Calculated properties

Ni2Al3 in P-3m1, Al-site Si, crystallographic position 2d, occupied by Al in the ideal crystal | RPBE (remark: not checked against measurements) | formation energy relative to that of Si's most stable site (extreme Ni-rich limit, where a native defect costs no energy): 0.03 eV | formation energy relative to that of Si's most stable site (extreme Al-rich limit, where a native defect costs no energy): 0.09 eV | formation energy relative to that of Si's most stable site (chemical potentials midway between their two extremes): 0.03 eV
Mo3Al in Pm-3n, Mo-site Si | RPBE (remark: not checked against measurements) | formation energy relative to that of Si's most stable site (extreme Mo-rich limit, where a native defect costs no energy): 3.08 eV | formation energy relative to that of Si's most stable site (extreme Al-rich limit, where a native defect costs no energy): 0.57 eV | formation energy relative to that of Si's most stable site (chemical potentials midway between their two extremes): 1.82 eV
CuAl in C2/m, Cu-site Si, Cu site with multiplicity 2 and Wyckoff letter a, axes chosen so that β = 125° | RPBE (remark: not checked against measurements) | formation energy relative to that of Si's most stable site (extreme Cu-rich limit, where a native defect costs no energy): 0.63 eV | formation energy relative to that of Si's most stable site (extreme Al-rich limit, where a native defect costs no energy): 0.00 eV | formation energy relative to that of Si's most stable site (chemical potentials midway between their two extremes): 0.24 eV
Ru2Al3 in I4/mmm, Al-site Si, Wyckoff position 2a of Al | r2SCAN (remark: not checked against measurements) | formation energy relative to that of Si's most stable site (extreme Ru-rich limit, where a native defect costs no energy): 0.32 eV | formation energy relative to that of Si's most stable site (extreme Al-rich limit, where a native defect costs no energy): 0.32 eV | formation energy relative to that of Si's most stable site (chemical potentials midway between their two extremes): 0.32 eV
RuAl (ruthenium aluminide) in Pm-3m, Al-site Si | PBEsol (remark: not checked against measurements) | formation energy relative to that of Si's most stable site (extreme Ru-rich limit, where a native defect costs no energy): 0.00 eV | formation energy relative to that of Si's most stable site (extreme Al-rich limit, where a native defect costs no energy): 0.00 eV | formation energy relative to that of Si's most stable site (chemical potentials midway between their two extremes): 0.00 eV
Al3Zr in I4/mmm, Si on Al's site, the 4c Al site, D023 structure | r2SCAN (remark: not checked against measurements) | formation energy relative to that of Si's most stable site (extreme Al-rich limit, where a native defect costs no energy): 0.05 eV | formation energy relative to that of Si's most stable site (extreme Zr-rich limit, where a native defect costs no energy): 0.05 eV | formation energy relative to that of Si's most stable site (chemical potentials midway between their two extremes): 0.05 eV